SrNi5As3 [Cmcm] / r2SCAN / total magnetic moment per atom 0.00 Bohr magnetons per atom
SrAcRh [Pnma], neutral Sr vacancy, Sr-rich / r2SCAN / formation energy E_f 0.79 eV
Bi2Ga2Te5 [P-3m1, #164] / LDA / average volume per atom 28.6 A^3/atom
Zr3InC [Cmcm, #63], (011) surface plane / r2SCAN / surface energy 1.70 J/m2
In2AlAs3 [I-4m2, #119] / r²SCAN+rVV10 / average volume per atom 26.2 A^3/atom
TiRh2Be [Fm-3m, #225] / r2SCAN / shear modulus of elasticity 108 GPa / elastic modulus 278 GPa
CsCl-type thallium iodide, (221) surface plane / r²SCAN+rVV10 / surface energy 0.27 J/m2
LaAg2Bi2 [Cmcm] / r2SCAN / B_0 61 GPa
Zn2AuGaO4 [I-42m], (110) surface / r2SCAN (remark: perhaps lowered by a distortion) / surface energy 0.76 J/m2
Y3ZrO6 [R-3, #148] / HSE06 / calculated energy band gap 0.43 eV
Cd2Zn2Te3Se [C2] / G0W0 with spin-orbit coupling / calculated energy band gap 1.77 eV
Tl2BiSbTe4 [P2/m], (111) surface / HSE06, as a correction to r²SCAN+rVV10 (remark: about 0.9 eV more on a face of like energy) / HSE06 ionization potential 4.44 eV / hybrid-functional (HSE06) electron affinity at the most stable facet 3.98 eV